Computed values

double perovskite Ba₂UZnO₆, osmium atom occupying a uranium lattice site, 1 in every 4 substituted / PBEsol (remark: doubtful) / substitution energy 8.20 eV
Co₃Al (Fm3̄m, #225), (110) surface, 4.0 Å thick / PBEsol+SOC / D(E) averaged from about 0.2 eV below to about 0.2 eV above EF 1.227 states/eV per atom / max. atomic spin moment ms 1.725 μ_B / maximum on-site orbital magnetic moment (absolute value) 0.105 μ_B
RuSn (Pm-3m), (110) surface, 18.1 Å film / optB88-vdW / electron work function 4.86 eV
CdI2, Zn substituting for Cd in a sheet, 1 in 16 / AM05 / ionization potential 6.19 eV
Mg6TiO8 (Fm-3m), Ga substituting for Mg, 1 in 24 / r2SCAN+rVV10 / net magnetic moment of the simulation cell (spin only) 1 μ_B / max. atomic spin moment ms 0.336 μ_B
NbNiB₂ (Pnma, #62), (001) surface, 8.1 Å thick / HSE12 / theoretical bandgap energy 0.00 eV
GaAl4Se7 (Pmn21), neutral Al-on-Se antisite (site 1 of 4), 24-atom cell / PBEsol / D(E) averaged from about 0.4 eV below to about 0.4 eV above EF 0.182 states/eV per atom
CaNi₄Al₈ (C2/m, #12), neutral aluminum-site vacancy (10-fold site), supercell of 26 atoms / HSE06 / D(E) averaged from about 0.4 eV below to about 0.4 eV above EF 0.315 states/eV per atom
ScVO₄ (scandium vanadate) (P2/c, #13) / r2SCAN / me* 3.38 m_0
B20 cobalt monosilicide, indium atom occupying a cobalt lattice site, 1 in every 16 substituted / r2SCAN / substitution energy 5.03 eV
Mo₃PdSe₈ (R3̄, #148) / r2SCAN / formation energy -0.34 eV per atom
ordered Ba₀.₅Sr₀.₅CuO₂ (P1̄, #2) / MACE-MPA-0 (machine-learned potential) / B0 84 GPa